Simulation summary

Formula	Space group	Case	Functional	Remark	Result
baddeleyite-type hafnia	-	substitutional Y on the Hf site complexed with substitutional Y on the Hf site, charge -1, spin 1/2, about C1 symmetry, nucleus: O with 2 Hf at 2.00 to 2.09 Å and 1 Y at 2.17 Å, 2.82 Å from the atom with the most spin	PBEsol on HSE06 geometries	a lower, rearranged state exists	isotropic hyperfine parameter a for ¹⁷O -4.37 MHz; anisotropic ¹⁷O hyperfine coupling constant b (A∥ = a + 2b) -7.83 MHz; ¹⁷O CQ 1.53 MHz; spin-up minus spin-down electron count in the atom's Voronoi cell 0.050 electrons
HZO	#7	substitutional Ti on the Hf site complexed with substitutional La on the Zr site, polar orthorhombic phase, Hf and Zr in alternate (001) planes, charge 0, spin 1/2, about C1 symmetry, nucleus: O with 2 Zr at 2.05 to 2.18 Å and 1 Hf at 2.11 Å, 2.62 Å from the atom with the most spin	r2SCAN on HSE06 geometries	a lower, rearranged state exists; in a test radical the isotropic part was over 25% off the all-electron value	isotropic hyperfine parameter a for ¹⁷O -9.65 MHz; anisotropic ¹⁷O hyperfine coupling constant b (A∥ = a + 2b) -9.51 MHz
monoclinic zirconium dioxide	-	substitutional Tc on the Zr site, charge +2, spin 1/2, about C1 symmetry, nucleus: O with 1 Tc at 1.86 Å and 2 Zr at 2.26 to 2.29 Å, 1.86 Å from the atom with the most spin	PBEsol on HSE06 geometries	-	isotropic hyperfine parameter a for ¹⁷O -1.02 MHz; anisotropic ¹⁷O hyperfine coupling constant b (A∥ = a + 2b) -12.0 MHz; ¹⁷O CQ -4.24 MHz; spin-up minus spin-down electron count in the atom's Voronoi cell 0.066 electrons
beta-Ga2O3	C2/m	In on Ga's site next to Mg on Ga's site, charge 0, spin 1/2, on the Ga site with 6 O at a mean 2.00 Å and the Ga site with 6 O at a mean 2.00 Å, about C1 symmetry, nucleus: O with 2 Ga at 1.91 to 2.09 Å and 1 Mg at 2.13 Å, with the most spin	HSE06	-	isotropic hyperfine parameter a for ¹⁷O -52.4 MHz; anisotropic ¹⁷O hyperfine coupling constant b (A∥ = a + 2b) -129 MHz; ¹⁷O CQ -14.0 MHz; EFG asymmetry (Vxx − Vyy)/Vzz 0.42; spin-up minus spin-down electron count in the atom's Voronoi cell 0.873 electrons; integrated s spin density inside the atomic PAW sphere 0.013 electrons
rutile GeO2	P42/mnm	Ga on Ge's site, charge 0, spin 1/2, about Cs symmetry, nucleus: O with 3 Ge at 1.86 to 1.92 Å, 2.66 Å from the atom with the most spin, mean of 2 alike	r2SCAN on HSE06 geometries	in a test radical the isotropic part was over 25% off the all-electron value	isotropic hyperfine parameter a for ¹⁷O -2.84 MHz; anisotropic ¹⁷O hyperfine coupling constant b (A∥ = a + 2b) -5.11 MHz
cubic yttria	#206	substitutional N on the O site complexed with substitutional Hf on the Y site, charge +1, spin 1/2, on the Y site with 6 O at a mean 2.28 Å, about C1 symmetry, nucleus: O with 1 Hf at 2.11 Å and 3 Y at 2.36 to 2.38 Å, 2.77 Å from the atom with the most spin	r2SCAN on HSE06 geometries	in a test radical the isotropic part was over 25% off the all-electron value	isotropic hyperfine parameter a for ¹⁷O -21.0 MHz; anisotropic ¹⁷O hyperfine coupling constant b (A∥ = a + 2b) -9.67 MHz
theta-aluminum oxide	-	substitutional N on the O site complexed with substitutional N on the O site, charge -1, spin 1/2, on the O site with 3 Al at a mean 1.79 Å and the O site with 3 Al at a mean 1.79 Å, about C2h symmetry, nucleus: O with 3 Al at 1.74 to 1.87 Å, 2.94 Å from the atom with the most spin, mean of 4 alike	r2SCAN on HSE06 geometries	this charge is never the stable one; in a test radical the isotropic part was over 25% off the all-electron value	isotropic hyperfine parameter a for ¹⁷O 0.91 MHz; anisotropic ¹⁷O hyperfine coupling constant b (A∥ = a + 2b) -0.12 MHz
bixbyite In2O3	Ia-3	Tc on In's site, charge +3, spin 1/2, on the In site with 6 O at a mean 2.19 Å, about C2 symmetry, nucleus: O with 1 Tc at 1.78 Å and 1 In at 2.40 Å, 1.78 Å from the atom with the most spin, mean of 2 alike	r2SCAN on HSE06 geometries	in a test radical the isotropic part was over 25% off the all-electron value	isotropic hyperfine parameter a for ¹⁷O 0.39 MHz; anisotropic ¹⁷O hyperfine coupling constant b (A∥ = a + 2b) -5.01 MHz
hexagonal lanthana	-	substitutional Y on the La site complexed with substitutional Ge on the La site, charge 0, spin 1/2, about Cs symmetry, nucleus: O with 1 Ge at 1.92 Å, 2 La at 2.47 Å and 1 Y at 2.51 Å, 1.92 Å from the atom with the most spin	r2SCAN on HSE06 geometries	this charge is never the stable one; in a test radical the isotropic part was over 25% off the all-electron value	isotropic hyperfine parameter a for ¹⁷O -103 MHz; anisotropic ¹⁷O hyperfine coupling constant b (A∥ = a + 2b) -20.7 MHz
cubic magnesia	#225	Mg-site vacancy complexed with substitutional Na on the Mg site, charge 0, spin 3/2, about Cs symmetry, nucleus: O with 5 Mg at 2.04 to 2.08 Å, 3.05 Å from the atom with the most spin, mean of 2 alike	DD-PBE0 on HSE06 geometries	-	isotropic hyperfine parameter a for ¹⁷O -4.52 MHz; anisotropic ¹⁷O hyperfine coupling constant b (A∥ = a + 2b) -3.45 MHz; ¹⁷O CQ -0.56 MHz; spin-up minus spin-down electron count in the atom's Voronoi cell 0.079 electrons
α-quartz silicon dioxide	-	Na in an interstitial position complexed with substitutional Al on the Si site, charge +1, spin 1/2, about C1 symmetry, nucleus: O with 2 Si at 1.60 to 1.63 Å, 2.57 Å from the atom with the most spin	DD-PBE0 on HSE06 geometries	HSE06, which gave the structure, may spread the hole too far	isotropic hyperfine parameter a for ¹⁷O -12.6 MHz; anisotropic ¹⁷O hyperfine coupling constant b (A∥ = a + 2b) -8.56 MHz; ¹⁷O CQ -5.40 MHz; spin-up minus spin-down electron count in the atom's Voronoi cell 0.043 electrons
wurtzite ZnO	P63mc	Cu on Zn's site next to a vacancy of O, charge 0, spin 1/2, about Cs symmetry, nucleus: O with 4 Zn at 1.97 to 2.01 Å, 3.12 Å from the atom with the most spin	PBEsol on HSE06 geometries	this charge is never the stable one; not a gapped ground state in this method	isotropic hyperfine parameter a for ¹⁷O -1.20 MHz; anisotropic ¹⁷O hyperfine coupling constant b (A∥ = a + 2b) -1.35 MHz; spin-up minus spin-down electron count in the atom's Voronoi cell 0.008 electrons
hafnon (hafnium orthosilicate)	-	substitutional P on the Si site complexed with substitutional La on the Hf site, charge +1, spin 1/2, about C2v symmetry, nucleus: O with 1 Si at 1.61 Å and 2 Hf at 2.09 to 2.34 Å, 4.18 Å from the atom with the most spin, mean of 2 alike	r2SCAN on HSE06 geometries	not a gapped ground state in this method; in a test radical the isotropic part was over 25% off the all-electron value	isotropic hyperfine parameter a for ¹⁷O -8.30 MHz; anisotropic ¹⁷O hyperfine coupling constant b (A∥ = a + 2b) -9.52 MHz